Calculated properties

RPBE on rescaled r2SCAN geometries run on cubic AlOs [Pm-3m], N diffusing interstitially (remark: not checked against measurements) finished: migration barrier for diffusion in three dimensions (without zero-point energy) = 1.52 eV, migration barrier for diffusion in three dimensions (with zero-point energy from r2SCAN) = 1.49 eV
harmonic transition-state theory on rev-vdW-DF2 run on C2H6* ⟶ C2H5* + H* at the Al-terminated (110) facet of γ-phase TiAl (remark: this method missed its lab check on barriers) finished: log10 of the forward rate constant in s⁻¹ (200 °C) = -2.5, log10 of the forward rate constant in s⁻¹ (300 °C) = -0.1, log10 of the forward rate constant in s⁻¹ (400 °C) = 1.6, log10 of the reaction probability per collision from the gas (300 °C) = -12.4
transition-state theory on ωB97M-V//r2SCAN+rVV10 run on a-Al2O3 with a surface OH coverage of 7.2 per nm², dicarbonyl(methylcyclopentadienyl)(nitrosyl)molybdenum adsorbed on a full inhibitor layer of (dimethylamino)trimethylsilane (bound by SiMe3(NMe2) + H* → SiC3H9* + C2H7N; 2.7 per nm²), 1.11 nm² cell (remark: not checked against measurements; one patch of a glass that a learned potential made; the slab has a lower form; with estimated vibrations) finished: Arrhenius activation energy of molecular desorption (250 °C) = 0.74 eV, log10 of the rate constant of molecular desorption in s⁻¹ (150 °C) = 9.0, log10 of the rate constant of molecular desorption in s⁻¹ (250 °C) = 10.7, log10 of the rate constant of molecular desorption in s⁻¹ (350 °C) = 11.9
r2SCAN-D4//ωB97X-D3(BJ) run on gas-phase bond fission of WO2Cl yielding WO2 + Cl (remark: not checked against measurements) finished: bond dissociation energy at 0 K = 4.97 eV
r2SCAN run on amorphous InGaZnO_x (In/Ga/Zn molar ratio 1/3/2), Ga atom (bonded to 5 O at 1.85 to 2.10 Å), defect-free, quenched sample 4 (remark: such values missed their lab check; a learned potential made the glass) finished: quadrupole coupling C_Q of ⁷¹Ga = -16.9 MHz, field-gradient asymmetry η = 0.35
r2SCAN run on interstitial O in amorphous In-Zn oxide (In:Zn = 5:1), at a site where it rests at charge 0 as a peroxide ion, with O bonded to Zn at 1.98 Å, Zn at 2.05 Å, In at 2.22 Å, and O bonded to Zn at 2.01 Å, In at 2.42 Å, In at 2.44 Å (remark: a learned potential made the glass; not checked against measurements, and a related check on crystals missed; the RPA puts such levels lower in energy; one site in one model; includes a lasting rearrangement of the glass) finished: transition level below conduction band (0/-2) = 0.35 eV
PBE0-D3(BJ) run on gas-phase reaction SnMe3(vinyl) → SnMe3 + vinyl (remark: not checked against measurements) finished: bond dissociation enthalpy at 298 K = 312.4 kJ/mol, reaction entropy at 298 K and 1 bar = 169 J/(mol K)
r2SCAN+rVV10 run on freestanding polar orthorhombic (Pmn2_1) HfO2 (110) slab with 5 cation layers, indexed on a 3.4 × 5.1 × 3.8 Å cell, with 4 H2O taken up on each face per 47 Å² cell (remark: not checked against measurements) finished: energy relative to the bulk monoclinic (P21/c) phase and free H2O at 0 K = 7.4 meV per cation, energy of the crystal that it was cut from relative to the bulk monoclinic (P21/c) phase = 109.9 meV per cation
r2SCAN+rVV10 run on otherwise H-covered InN(0001), reaction Al(CH3)3(g) + NH2* → NH(Al(CH3)2)* + CH4(g) (exchange with a surface group; the two bonds swap partners) at a surface In atom, H on three top atoms in four, a neighbouring In bears H, 1.30 nm² cell (remark: other bonds change too; the surface rearranged as it relaxed) finished: Al-N distance at the transition state (a bond that the reaction forms) = 1.88 Å, C-H distance at the transition state (a bond that the reaction forms) = 1.41 Å, Al-C distance at the transition state (a bond that the reaction breaks) = 2.17 Å, N-H distance at the transition state (a bond that the reaction breaks) = 1.38 Å, lower bound on the transition state's imaginary frequency = 1387 cm-1
RPBE run on orthorhombic zirconium disilicide [Cmcm], B replacing Si, the 4c Si site whose nearest neighbor is Si at 2.60 Å (remark: not checked against measurements) finished: formation energy relative to that of B's most stable site (extreme Zr-rich limit, where a native defect costs no energy) = 1.23 eV, formation energy relative to that of B's most stable site (extreme Si-rich limit, where a native defect costs no energy) = 1.23 eV, formation energy relative to that of B's most stable site (chemical potentials midway between their two extremes) = 1.23 eV
ωB97M-V//ωB97X-D3(BJ) run on gaseous GeHEt3, name: triethylgermane finished: change in the cation's energy on relaxing from the neutral's geometry = -0.90 eV
ωB97M-V//PBE0-D3(BJ) run on gas-phase reaction SeMe → Se + Me finished: bond dissociation enthalpy at 298 K = 264.2 kJ/mol, Gibbs energy of reaction at 298 K and 1 bar = 229 kJ/mol, Gibbs energy of reaction at 500 K and 1 bar = 205 kJ/mol, Gibbs energy of reaction at 700 K and 1 bar = 180 kJ/mol